When the elementary step Al(CH3)Cl2* + * → AlCl2* + CH3* on Mo(110) is calculated with r²SCAN+rVV10//rev-vdW-DF2 (remark: the same calculation in rev-vdW-DF2 missed its lab check; no saddle, as the path falls straight to the products; a reactant or product has no intact minimum; further bonds break past the saddle), the top of the proposed energy profile, with the gas-phase reactant as the zero of energy is -2.03 eV.
When BHF2* → BF2* + H* on Ir(111) is calculated with optB88-vdW//rev-vdW-DF2 (remark: the same calculation in rev-vdW-DF2 missed its lab check; no saddle was found on the path; a reactant or product has no intact minimum), the top of the proposed energy profile, with the gas-phase reactant as the zero of energy is -0.25 eV.
We ran r²SCAN+rVV10//rev-vdW-DF2 on the reaction SiH3OH* → SiH2OH* + H* on Ru(10-11) (remark: the same calculation in rev-vdW-DF2 missed its lab check; it probably has a faster way to split; no saddle, as the path falls straight to the products; a reactant or product has no intact minimum; further bonds break past the saddle) and found that its top of the proposed energy profile, with the gas-phase reactant as the zero of energy is -3.16 eV.
We ran RPBE//rev-vdW-DF2 on the reaction Rh(acac)3* → Rh(acac)2* + acac* on Rh(111) precovered with 7.6 H per nm² (1.57 nm² cell, acac: acetylacetonate) (remark: any barrier to entering the layer is left out; no saddle, and the path may rise further) and found that its top of the proposed energy profile, with the gas-phase reactant as the zero of energy is 3.11 eV.